Task: estimate the PET-OMat-S (machine-learned potential) result for In₃Pd₂ [P-3m1] (-1.6% biaxial strain in the (0001) plane).
Answer: lowest zone-centre optic mode frequency (negative when imaginary) 81.05 cm^-1

Task: estimate the MACE-MPA-0 (machine-learned potential) result for InLiO₂ [R-3m].
Answer: lowest zone-centre optic mode frequency (negative when imaginary) 77.18 cm^-1